[r²SCAN+rVV10] Th3SnB (Pm-3m, no. 221): average volume per atom = 27.5 Å3/atom
[r²SCAN] AgCuS (Cmcm, no. 63): net magnetization = 0.00 Bohr magnetons per atom
[r²SCAN] RhPt5Sn2 (I4mm, no. 107), (105) surface: E_surf = 1.62 J m-2
[a learned potential, quasi-harmonic to first order, on a structure that the potential relaxed and DFT didn't] LuIr4B4 (P42/n, no. 86): direction-averaged linear CTE at 300 K (MLIP) = 7.3 10⁻⁶/K, average coefficient of linear thermal expansion between 300 and 1000 K from a machine-learned interatomic potential = 8.3 10⁻⁶/K, mean Grüneisen constant at 300 K using a machine-learned force field = 2.03, αV KT (300 K, ML potential) = 6.02 MPa/K, αa(300 K) from a machine-learned interatomic potential = 6.5 10⁻⁶/K, αb (300 K, MLIP) = 6.5 10⁻⁶/K